When a (100)-oriented surface of Na<sub>4</sub>GaI<sub>5</sub> (sodium gallium iodide) (C2/m) (film thickness 13.1 Å) is calculated with HSE06, the valence band maximum below the vacuum level is 5.55 eV. When the RuSeTe (001) surface (P2<sub>1</sub>3) (film thickness 12.3 Å) is calculated with HSE06, the valence band maximum below the vacuum level is 5.44 eV. When a (100)-oriented surface of AgAs<sub>2</sub> (silver arsenide) (P2<sub>1</sub>/c) (film thickness 11.7 Å) is calculated with PBEsol, the valence band maximum below the vacuum level is 4.36 eV. When the PbB<sub>2</sub>Se<sub>4</sub> (100) surface (I422) (film thickness 3.7 Å) is calculated with HISS+SOC, the valence band maximum below the vacuum level is 5.96 eV. When the SrHSBr (11-20) surface (P6<sub>3</sub>mc) (film thickness 9.3 Å) is calculated with rev-vdW-DF2, the valence band maximum below the vacuum level is 6.10 eV. When a two-dimensional crystal of MnPdO<sub>4</sub> (manganese palladium oxide) (C2/m) (2L) is calculated with r²SCAN+rVV10 (remark: not the ground state), the valence band maximum below the vacuum level is 8.05 eV. When the (11-20) surface of InGa4PAs4 (R3m) (8.1 Å film) is calculated with HSE06, the valence band maximum below the vacuum level is 5.46 eV. Measurements on PbS (Fm-3m) find an ionisation energy of 5 eV (photoemission threshold). When a (010)-oriented surface of PbS (lead sulfide) (P2<sub>1</sub>/m) (film thickness 8.0 Å) is calculated with r2SCAN, the valence band maximum below the vacuum level is 5.23 eV. When the (100) surface of Ba2Y2Ge2O (I4/mmm) (4.6 Å film) is calculated with r2SCAN, the valence band maximum below the vacuum level is 1.94 eV. When a (100)-oriented surface of Sr<sub>4</sub>PbSe<sub>5</sub> (strontium lead selenide) (I4/m) (film thickness 19.6 Å) is calculated with r2SCAN, the valence band maximum below the vacuum level is 4.46 eV. We ran r2SCAN on a two-dimensional crystal of CdZn<sub>2</sub>Se<sub>3</sub> (cadmium zinc selenide) and found that its valence band maximum below the vacuum level is 6.30 eV. When a neutral Bi vacancy (next to 3 I, 2 S and 1 Te) in a sheet of Bi2STeI2 (36-atom cell) is calculated with BLYP (remark: doubtful), the valence band maximum below the vacuum level is 5.29 eV. We ran HSE03 on the (010) surface of InAl2Sb3 (Imm2) (6.7 Å film) and found that its valence band maximum below the vacuum level is 5.07 eV. When a (11-20)-oriented surface of RbNbCl<sub>6</sub> (rubidium niobium chloride) (R-3m) (film thickness 9.6 Å) is calculated with PBEsol, the valence band maximum below the vacuum level is 7.33 eV. We ran rMS-RPBEl on a (0001)-oriented surface of Rb<sub>2</sub>KAs (rubidium potassium arsenide) (P6<sub>3</sub>/mmc) (film thickness 10.7 Å) and found that its valence band maximum below the vacuum level is 1.72 eV. We ran r2SCAN on a (11-20)-oriented surface of NaIrS<sub>2</sub> (sodium iridium sulfide) (P-3m1) (film thickness 7.3 Å) and found that its valence band maximum below the vacuum level is 4.62 eV. We ran HSE03 on a (010)-oriented surface of Fr<sub>2</sub>Na<sub>3</sub>I<sub>5</sub> (francium sodium iodide) (C2/m) (film thickness 9.9 Å) and found that its valence band maximum below the vacuum level is 5.62 eV. We ran r²SCAN+SOC on the In<sub>2</sub>PBi (110) surface (I-42d) (film thickness 4.5 Å) and found that its valence band maximum below the vacuum level is 4.83 eV. When the ordered Hf<sub>0.5</sub>Zr<sub>0.5</sub>SnS<sub>4</sub> (100) surface (I-4m2) (film thickness 12.5 Å) is calculated with HSE12, the valence band maximum below the vacuum level is 6.87 eV. When the (110) surface of Tl4InBr5 (I4/m) (22.0 Å film) is calculated with SCAN+rVV10, the valence band maximum below the vacuum level is 5.28 eV. We ran HSEsol on a (001) slab of CsNaZnS<sub>2</sub> (cesium sodium zinc sulfide) (thickness ≈ 8 Å, indices referred to the ordered cell) and found that its valence band maximum below the vacuum level is 5.02 eV. When the (100) surface of Cs2SnCl2At2 (I4/mmm) (8.3 Å film) is calculated with HSE06, the valence band maximum below the vacuum level is 5.07 eV. When a (100)-oriented surface of BeZnS<sub>2</sub> (beryllium zinc sulfide) (Pna2<sub>1</sub>) (film thickness 9.3 Å) is calculated with HISS, the valence band maximum below the vacuum level is 7.26 eV. We ran r²SCAN+D3(BJ) on a two-dimensional crystal of ordered Sn<sub>0.6</sub>Ge<sub>0.4</sub>SSe (Cm) (layer count 1) (remark: doubtful) and found that its valence band maximum below the vacuum level is 6.15 eV.